Computed values

Q: What does r2SCAN with semicore states give for an In atom (bonded to 6 O at 2.09 to 2.39 Å) in a-InGaO (In:Ga = 2:1) (defect-free quenched configuration #7) (remark: such values missed their lab check, which had only other elements; a learned potential made the glass)?
A: The C_Q(¹¹⁵In) is 100 MHz.

Task: estimate the HSE06 on r2SCAN geometries result for an In atom (bonded to 6 O; 3.32 Å from the defect) at interstitial H (charge +1; as a hydroxyl; nearest metals In at 2.6 Å, In at 2.6 Å, In at 2.6 Å, In at 2.8 Å and Zn at 2.8 Å) in amorphous In-Zn oxide (In:Zn = 5:1) (remark: such values missed their lab check, which had only other elements; a learned potential made the glass; includes a lasting rearrangement of the glass).
Answer: C_Q(¹¹⁵In) -119 MHz

Task: estimate the HSE06 on r2SCAN geometries result for an In atom (with a share of the trapped electrons; neighbours O at 2.12, 2.18, 2.25 and 2.54 Å; nearest metal Zn at 3.33 Å; 2.82 Å from the defect) at interstitial H (charge -1; as a hydroxyl; nearest metals Ga at 2.3 Å, In at 2.7 Å, In at 2.8 Å, In at 3.1 Å and Ga at 3.2 Å) in non-crystalline In–Ga–Zn oxide with [In]:[Ga]:[Zn] = 2:3:1 (remark: such values missed their lab check, which had only other elements; a learned potential made the glass; it may ionize in a larger cell; metals trap two of the electrons, and in HSE06 such forms are almost never as stable as charge +1; the sign means little, as η is near 1).
Answer: C_Q(¹¹⁵In) 222 MHz and quadrupole asymmetry parameter η 0.97

Q: What does LAK on r2SCAN geometries give for an In atom (bonded to 5 O; 2.81 Å from the defect) at interstitial H (charge -1; as H on metal; nearest metals Zn at 1.6 Å, Zn at 2.2 Å, Zn at 2.7 Å, In at 2.8 Å and Zn at 3.0 Å) in a-InZnO (In:Zn = 2:1) (remark: such values missed their lab check, which had only other elements; a learned potential made the glass; usually not the lowest form at this charge; includes a lasting rearrangement of the glass)?
A: The C_Q(¹¹⁵In) is 348 MHz.

Q: What does HSE06 on r2SCAN geometries give for an In atom (bonded to 5 O; to 6 O without the defect; 2.32 Å from the defect) at an O vacancy holding one H (charge +1; as H on metal; the missing O was bonded to 1 In and 3 Zn; nearest metals Zn at 1.9 Å, Zn at 2.0 Å, In at 2.3 Å, Zn at 2.6 Å and Zn at 3.4 Å) in a-InZnO (In:Zn = 1:2) (remark: such values missed their lab check, which had only other elements; a learned potential made the glass)?
A: The C_Q(¹¹⁵In) is 313 MHz.

Q: What does r²SCAN give for an In atom (bonded to 6 O; 2.73 Å from the defect) at interstitial H (charge +1; as a hydroxyl; nearest metals In at 2.5 Å, In at 2.6 Å, In at 2.6 Å, In at 2.7 Å and In at 3.2 Å) in non-crystalline In–Ga–Zn oxide with [In]:[Ga]:[Zn] = 10:1:1 (remark: such values missed their lab check, which had only other elements; a learned potential made the glass)?
A: The C_Q(¹¹⁵In) is -104 MHz and the quadrupole asymmetry parameter η is 0.56.

Task: estimate the r²SCAN result for an In atom (bonded to 5 O; 2.62 Å from the defect) at interstitial H (charge +1; as a hydroxyl; nearest metals In at 2.5 Å, In at 2.5 Å, In at 2.6 Å, In at 3.1 Å and Ga at 3.3 Å) in non-crystalline In–Ga–Zn oxide with [In]:[Ga]:[Zn] = 3:2:1 (remark: such values missed their lab check, which had only other elements; a learned potential made the glass).
Answer: C_Q(¹¹⁵In) 244 MHz and quadrupole asymmetry parameter η 0.81

Task: estimate the r²SCAN result for an In atom (with a share of the trapped electrons; neighbours O at 2.19, 2.19, 2.27, 2.36 and 2.40 Å; nearest metal Ga at 2.74 Å; 2.23 Å from the defect) at an O vacancy holding one H (charge -1; as H on metal; the missing O was bonded to 1 In and 2 Ga; nearest metals Ga at 1.7 Å, Ga at 1.9 Å, In at 2.2 Å, In at 3.2 Å and Ga at 3.5 Å) in a-InGaO (In:Ga = 1:2) (remark: such values missed their lab check, which had only other elements; a learned potential made the glass; the structure isn't a minimum in HSE06; metals trap two of the electrons, and in HSE06 such forms are almost never as stable as charge +1).
Answer: C_Q(¹¹⁵In) -125 MHz and quadrupole asymmetry parameter η 0.59

Task: estimate the r²SCAN result for an In atom (bonded to 6 O; to 5 O without the defect; 2.68 Å from the defect) (the higher in coupling of 2 such) at interstitial H (charge -1; as a hydroxyl; nearest metals Zn at 2.6 Å, Zn at 2.6 Å, In at 2.7 Å, In at 2.7 Å and Zn at 3.0 Å) in amorphous In-Zn oxide (In:Zn = 1:1) (remark: such values missed their lab check, which had only other elements; a learned potential made the glass; it may ionize in a larger cell; metals trap two of the electrons, and in HSE06 such forms are almost never as stable as charge +1; includes a lasting rearrangement of the glass).
Answer: C_Q(¹¹⁵In) 288 MHz and quadrupole asymmetry parameter η 0.63

Task: estimate the HSE06 on r2SCAN geometries result for an In atom (bonded to 6 O; to 5 O without the defect; 2.65 Å from the defect) at interstitial H (charge -1; as a hydroxyl; nearest metals In at 2.7 Å, Zn at 2.7 Å, Zn at 2.7 Å, Ga at 2.9 Å and Zn at 3.0 Å) in non-crystalline In–Ga–Zn oxide with [In]:[Ga]:[Zn] = 2:1:2 (remark: such values missed their lab check, which had only other elements; a learned potential made the glass; metals trap two of the electrons, and in HSE06 such forms are almost never as stable as charge +1; includes a lasting rearrangement of the glass).
Answer: C_Q(¹¹⁵In) -208 MHz

Task: estimate the LAK on r2SCAN geometries result for an In atom (bonded to 6 O at 2.12 to 2.29 Å) in amorphous In-Ga-Zn oxide (In:Ga:Zn = 2:1:3) (defect-free, quenched sample 4) (remark: such values missed their lab check, which had only other elements; a learned potential made the glass).
Answer: C_Q(¹¹⁵In) -142 MHz

Task: estimate the r2SCAN with semicore states result for an In atom (bonded to 6 O at 2.07 to 2.29 Å) in non-crystalline In–Ga–Zn oxide with [In]:[Ga]:[Zn] = 5:1:3 (defect-free quenched configuration #5) (remark: such values missed their lab check, which had only other elements; a learned potential made the glass).
Answer: C_Q(¹¹⁵In) -232 MHz

Task: estimate the LAK on r2SCAN geometries result for an In atom (neighbours O at 2.05, 2.08, 2.12, 2.17 and 2.18 Å; nearest metal In at 3.25 Å; 2.64 Å from the defect) at an O vacancy (charge +2; the missing O was bonded to 4 In; nearest metals In at 2.5 Å, In at 2.6 Å, In at 2.7 Å, In at 2.8 Å and Ga at 2.9 Å) in a-InGaO (In:Ga = 3:1) (remark: such values missed their lab check, which had only other elements; a learned potential made the glass; the sign means little, as η is near 1).
Answer: C_Q(¹¹⁵In) 156 MHz and quadrupole asymmetry parameter η 0.98

Task: estimate the LAK on r2SCAN geometries result for an In atom (bonded to 5 O; to 6 O without the defect; 2.16 Å from the defect) at an O vacancy with one H 2.9 Å away (charge -1; as H on metal; the missing O was bonded to 3 In and 1 Zn; the metals nearest to the vacant site are In at 1.9 Å, In at 2.1 Å, Zn at 2.2 Å, In at 2.2 Å and In at 3.6 Å) in non-crystalline In–Ga–Zn oxide with [In]:[Ga]:[Zn] = 4:1:1 (remark: such values missed their lab check, which had only other elements; a learned potential made the glass; it may ionize in a larger cell; metals trap two of the electrons, and in HSE06 such forms are almost never as stable as charge +1; the sign means little, as η is near 1).
Answer: C_Q(¹¹⁵In) 138 MHz

Q: What does HSE06 on r2SCAN geometries give for an In atom (bonded to 5 O; to 6 O without the defect; 2.51 Å from the defect) at an O vacancy (charge +2; the missing O was bonded to 2 In and 2 Zn; nearest metals Zn at 2.1 Å, Zn at 2.5 Å, In at 2.5 Å, Zn at 2.9 Å and In at 2.9 Å) in a-InZnO (In:Zn = 1:3) (remark: such values missed their lab check, which had only other elements; a learned potential made the glass; includes a lasting rearrangement of the glass)?
A: The C_Q(¹¹⁵In) is -232 MHz.

Q: What does r²SCAN give for an In atom (bonded to 5 O; to 6 O without the defect; 3.65 Å from the defect) at an O vacancy with one H 2.2 Å away (charge -1; as H on metal; the missing O was bonded to 1 In, 1 Ga and 2 Zn; the metals nearest to the vacant site are Ga at 1.7 Å, Zn at 1.8 Å, Zn at 2.3 Å, In at 2.4 Å and Zn at 2.9 Å) in InGaZnO4 quenched into the amorphous state at 3 K ps⁻¹ (remark: such values missed their lab check, which had only other elements; a learned potential made the glass; metals trap two of the electrons, and in HSE06 such forms are almost never as stable as charge +1)?
A: The C_Q(¹¹⁵In) is -270 MHz and the quadrupole asymmetry parameter η is 0.39.

Task: estimate the r²SCAN result for an In atom (neighbours O at 2.03, 2.14, 2.16, 2.23 and 2.24 Å; nearest metal Ga at 2.95 Å; 2.18 Å from the defect) at an O vacancy (charge +2; the missing O was bonded to 2 In and 1 Ga; nearest metals In at 2.2 Å, Ga at 2.8 Å, In at 3.0 Å, Zn at 3.2 Å and Ga at 3.3 Å) in amorphous In-Ga-Zn oxide (In:Ga:Zn = 1:3:2) (remark: such values missed their lab check, which had only other elements; a learned potential made the glass).
Answer: C_Q(¹¹⁵In) 379 MHz and quadrupole asymmetry parameter η 0.71

Task: estimate the r2SCAN with semicore states result for an In atom (bonded to 6 O at 2.09 to 2.36 Å) in non-crystalline In–Ga–Zn oxide with [In]:[Ga]:[Zn] = 3:1:1 (defect-free quenched configuration #5) (remark: such values missed their lab check, which had only other elements; a learned potential made the glass).
Answer: C_Q(¹¹⁵In) -198 MHz

Task: estimate the LAK on r2SCAN geometries result for an In atom (neighbours O at 2.05, 2.12, 2.16, 2.18 and 2.20 Å; nearest metal In at 3.17 Å; 2.13 Å from the defect) at an O vacancy (charge +2; the missing O was bonded to 4 In; nearest metals In at 2.1 Å, In at 2.1 Å, In at 2.6 Å, In at 3.0 Å and In at 3.5 Å) in amorphous In2O3 (remark: such values missed their lab check, which had only other elements; a learned potential made the glass).
Answer: C_Q(¹¹⁵In) 203 MHz and quadrupole asymmetry parameter η 0.84

Q: What does HSE06 on r2SCAN geometries give for an In atom (bonded to 6 O; 3.99 Å from the defect) at an O vacancy with one H 3.3 Å away (charge -1; as H on metal; the missing O was bonded to 2 In and 2 Zn; the metals nearest to the vacant site are In at 1.6 Å, Zn at 1.8 Å, Zn at 2.0 Å, Zn at 2.3 Å and Zn at 3.6 Å) in non-crystalline In–Ga–Zn oxide with [In]:[Ga]:[Zn] = 5:1:6 (remark: such values missed their lab check, which had only other elements; a learned potential made the glass; it may ionize in a larger cell; metals trap two of the electrons, and in HSE06 such forms are almost never as stable as charge +1)?
A: The C_Q(¹¹⁵In) is 236 MHz.

Task: estimate the LAK on r2SCAN geometries result for an In atom (neighbours O at 2.02, 2.08, 2.18 and 2.49 Å; H at 1.78 Å; nearest metal In at 3.12 Å; 1.78 Å from the defect) at interstitial H (charge -1; as H on metal; nearest metals In at 1.8 Å, In at 2.0 Å, Ga at 2.8 Å, Ga at 2.8 Å and In at 3.2 Å) in amorphous In-Ga oxide (In:Ga = 1:5) (remark: such values missed their lab check, which had only other elements; a learned potential made the glass; usually not the lowest form at this charge; includes a lasting rearrangement of the glass).
Answer: C_Q(¹¹⁵In) -350 MHz and quadrupole asymmetry parameter η 0.28

Q: What does LAK on r2SCAN geometries give for an In atom (with a share of the trapped electrons; neighbours O at 2.03, 2.11 and 2.27 Å; nearest metal In at 2.73 Å; 4.74 Å from the defect) at interstitial H (charge -1; as a hydroxyl; nearest metals Ga at 2.4 Å, Ga at 2.6 Å, Ga at 2.6 Å, In at 2.7 Å and In at 3.4 Å) in a-InGaO (In:Ga = 1:1) (remark: such values missed their lab check, which had only other elements; a learned potential made the glass; metals trap two of the electrons, and in HSE06 such forms are almost never as stable as charge +1)?
A: The C_Q(¹¹⁵In) is 330 MHz and the quadrupole asymmetry parameter η is 0.62.

Q: What does r2SCAN with semicore states give for an In atom (bonded to 6 O at 2.10 to 2.23 Å) in non-crystalline In–Ga–Zn oxide with [In]:[Ga]:[Zn] = 2:1:1 (defect-free quenched configuration #8) (remark: such values missed their lab check, which had only other elements; a learned potential made the glass)?
A: The C_Q(¹¹⁵In) is -103 MHz.

Task: estimate the HSE06 on r2SCAN geometries result for an In atom (neighbours O at 2.14, 2.17, 2.23, 2.31 and 2.34 Å; H at 1.81 Å; nearest metal Zn at 2.75 Å; 1.81 Å from the defect) at interstitial H (charge -1; as H on metal; nearest metals In at 1.8 Å, Zn at 1.8 Å, Zn at 2.8 Å, Zn at 2.9 Å and Zn at 3.0 Å) in a-InZnO (In:Zn = 1:5) (remark: such values missed their lab check, which had only other elements; a learned potential made the glass; usually not the lowest form at this charge).
Answer: C_Q(¹¹⁵In) 173 MHz and quadrupole asymmetry parameter η 0.78